Within r2SCAN+rVV10, C$_{32}$H$_{28}$Ag$_{2}$F$_{2}$N$_{2}$O$_{4}$ (space group P$\bar{1}$, #2) is found to have a hole mass (at 4° from the normal to the bc plane) of 22 m_e.
AuCu$_{2}$RbS$_{2}$ (space group C2/m, #12) was studied in r2SCAN+rVV10, where its distance to the next valence band equals 0.08 eV.